With r2SCAN+rVV10, we obtain for AsLa<sub>2</sub>Sn [Cmcm, No. 63] a bulk modulus of 65 GPa. With r2SCAN, we obtain for the (211) facet of Ga<sub>2</sub>GeS [I-42d, No. 122] a surface energy γ of 0.7 J/m^2.